Simulation summary

aniline adsorbed on bare α-Al2O3(1-102), coverage 0.82 × 10¹⁴ cm⁻², molecular state
functional: r2SCAN+rVV10
deformation energy of the surface: 0.28 eV
deformation energy of the adsorbate: 0.12 eV
interaction energy of the deformed adsorbate and surface: -2.37 eV
nonlocal dispersion term of the adsorption energy: -0.48 eV

NH₂ on the Si(100)-(2×1):Br surface, one Br on every dimer atom, coverage 0.85 × 10¹⁴ cm⁻², molecular state
functional: r2SCAN+rVV10
remark: at best metastable, as a reacted form is lower in r2SCAN+rVV10; a bond of the surface opens
deformation energy of the surface: 2.52 eV
deformation energy of the adsorbate: 0.01 eV
interaction energy of the deformed adsorbate and surface: -4.02 eV
nonlocal dispersion term of the adsorption energy: -0.19 eV
zero-point energy change on adsorption: 0.20 eV
highest harmonic wavenumber of the adsorbate: 3524 cm-1

Hf(NMe2)4 adsorbed on amorphous Si3N4 with 4.3 F and 4.3 NH per nm², coverage 0.86 × 10¹⁴ cm⁻², molecular state
functional: r2SCAN+rVV10
remark: one small patch, and a learned potential made the glass; the surface is metastable, as it has a lower form
deformation energy of the surface: 1.47 eV
deformation energy of the adsorbate: 1.20 eV
interaction energy of the deformed adsorbate and surface: -4.02 eV
nonlocal dispersion term of the adsorption energy: -0.82 eV

ClF₃ on clean InP(110), coverage 0.68 × 10¹⁴ cm⁻², molecular state
functional: r2SCAN+rVV10
remark: at best metastable, as a reacted form is lower in r2SCAN+rVV10
deformation energy of the surface: 0.24 eV
deformation energy of the adsorbate: 0.97 eV
interaction energy of the deformed adsorbate and surface: -2.68 eV
nonlocal dispersion term of the adsorption energy: -0.24 eV
zero-point energy change on adsorption: -0.01 eV
highest harmonic wavenumber of the adsorbate: 496 cm-1

NH2 adsorbed on GaN(10-10), with one OH on each top Ga and one H on each top N, coverage 1.01 per nm², intact
functional: r2SCAN+rVV10
deformation energy of the surface: 0.13 eV
deformation energy of the adsorbate: 0.01 eV
interaction energy of the deformed adsorbate and surface: -0.62 eV
nonlocal dispersion term of the adsorption energy: -0.12 eV
zero-point energy change on adsorption: 0.08 eV
highest harmonic wavenumber of the adsorbate: 3417 cm-1

EtOH adsorbed on bare IrO2(110), coverage 0.83 per nm², intact
functional: r2SCAN+rVV10
remark: the thin slab distorts; at best metastable, as a reacted form is lower in r2SCAN+rVV10
deformation energy of the surface: 0.23 eV
deformation energy of the adsorbate: 0.41 eV
interaction energy of the deformed adsorbate and surface: -3.27 eV
nonlocal dispersion term of the adsorption energy: -0.41 eV

SiH(NMe2)3 adsorbed on 4H-SiC(0001), with one H on each top Si atom, coverage 1.02 × 10¹⁴ cm⁻², molecular state
functional: r2SCAN+rVV10
deformation energy of the surface: 0.00 eV
deformation energy of the adsorbate: 0.01 eV
interaction energy of the deformed adsorbate and surface: -0.45 eV
nonlocal dispersion term of the adsorption energy: -0.42 eV

N₂H₄ adsorbed on the clean Al(111) surface, coverage 0.91 × 10¹⁴ cm⁻², molecular state
functional: r2SCAN+rVV10
deformation energy of the surface: 0.08 eV
deformation energy of the adsorbate: 0.13 eV
interaction energy of the deformed adsorbate and surface: -1.14 eV
nonlocal dispersion term of the adsorption energy: -0.17 eV
zero-point energy change on adsorption: 0.06 eV
highest harmonic wavenumber of the adsorbate: 3466 cm-1

SiHMe3 adsorbed on hydroxylated bixbyite Y2O3(111), with 3.1 bridging OH per nm², coverage 0.52 per nm², intact
functional: r2SCAN+rVV10
remark: at best metastable, as a reacted form is lower in r2SCAN+rVV10
deformation energy of the surface: 0.05 eV
deformation energy of the adsorbate: 0.02 eV
interaction energy of the deformed adsorbate and surface: -0.72 eV
nonlocal dispersion term of the adsorption energy: -0.36 eV

SiMe3Cl adsorbed on bare rutile GeO2(110), coverage 0.93 × 10¹⁴ cm⁻², molecular state
functional: r2SCAN+rVV10
remark: at best metastable, as a reacted form is lower in r2SCAN+rVV10
deformation energy of the surface: 0.17 eV
deformation energy of the adsorbate: 0.08 eV
interaction energy of the deformed adsorbate and surface: -1.25 eV
nonlocal dispersion term of the adsorption energy: -0.46 eV

MoO₂Cl₂ adsorbed on bare tetragonal SrTiO₃(001) with SrO termination, coverage 0.83 × 10¹⁴ cm⁻², molecular state
functional: r2SCAN+rVV10
remark: the real surface's reconstruction is left out
deformation energy of the surface: 1.46 eV
deformation energy of the adsorbate: 4.04 eV
interaction energy of the deformed adsorbate and surface: -9.37 eV
nonlocal dispersion term of the adsorption energy: -0.36 eV
zero-point energy change on adsorption: 0.03 eV
highest harmonic wavenumber of the adsorbate: 929 cm-1

In(CH3)3/Nb(110) (clean surface), coverage 0.81 × 10¹⁴ cm⁻², molecular state
functional: r2SCAN+rVV10
remark: at best metastable, as a reacted form is lower in r2SCAN+rVV10
deformation energy of the surface: 0.57 eV
deformation energy of the adsorbate: 2.53 eV
interaction energy of the deformed adsorbate and surface: -5.42 eV
nonlocal dispersion term of the adsorption energy: -0.51 eV

CH₄ adsorbed on Co(0001) precovered with 1 ML H in fcc hollows, coverage 1.19 × 10¹⁴ cm⁻², molecular state
functional: r2SCAN+rVV10
deformation energy of the surface: 0.00 eV
deformation energy of the adsorbate: 0.00 eV
interaction energy of the deformed adsorbate and surface: -0.14 eV
nonlocal dispersion term of the adsorption energy: -0.10 eV
zero-point energy change on adsorption: 0.02 eV
highest harmonic wavenumber of the adsorbate: 3145 cm-1

EtSH adsorbed on AlN(10-10), with one F on each top Al and one H on each top N, coverage 1.08 × 10¹⁴ cm⁻², molecular state
functional: r2SCAN+rVV10
deformation energy of the surface: 0.05 eV
deformation energy of the adsorbate: 0.01 eV
interaction energy of the deformed adsorbate and surface: -0.73 eV
nonlocal dispersion term of the adsorption energy: -0.27 eV

H₂O₂ on the unpassivated (111) face of bixbyite-phase In₂O₃, coverage 0.56 × 10¹⁴ cm⁻², molecular state
functional: r2SCAN+rVV10
remark: at best metastable, as a reacted form is lower in r2SCAN+rVV10
deformation energy of the surface: 0.09 eV
deformation energy of the adsorbate: 0.12 eV
interaction energy of the deformed adsorbate and surface: -1.47 eV
nonlocal dispersion term of the adsorption energy: -0.18 eV
zero-point energy change on adsorption: 0.05 eV
highest harmonic wavenumber of the adsorbate: 3700 cm-1

AlEt3 adsorbed on bare In0.5Ga0.5As(110), coverage 0.69 × 10¹⁴ cm⁻², molecular state
functional: r2SCAN+rVV10
remark: the alloy is an ordered stand-in
deformation energy of the surface: 0.63 eV
deformation energy of the adsorbate: 2.51 eV
interaction energy of the deformed adsorbate and surface: -4.73 eV
nonlocal dispersion term of the adsorption energy: -0.51 eV

MoO₂Cl₂ on fluorinated MgO(111) whose bridging F density is 13.1 nm⁻², coverage 1.09 × 10¹⁴ cm⁻², molecular state
functional: r2SCAN+rVV10
deformation energy of the surface: 0.01 eV
deformation energy of the adsorbate: 0.00 eV
interaction energy of the deformed adsorbate and surface: -0.38 eV
nonlocal dispersion term of the adsorption energy: -0.26 eV
zero-point energy change on adsorption: 0.01 eV
highest harmonic wavenumber of the adsorbate: 1034 cm-1

Ti(OiPr)4 adsorbed on fluorinated rutile TiO2(110), with 5.2 terminal F and 5.2 bridging F per nm², coverage 0.65 per nm², intact
functional: r2SCAN+rVV10
remark: partly dissociated, with a bond stretched by over 18%; the surface is metastable, as it has a lower form; at best metastable, as a reacted form is lower in r2SCAN+rVV10
deformation energy of the surface: 2.02 eV
deformation energy of the adsorbate: 1.39 eV
interaction energy of the deformed adsorbate and surface: -4.40 eV
nonlocal dispersion term of the adsorption energy: -0.94 eV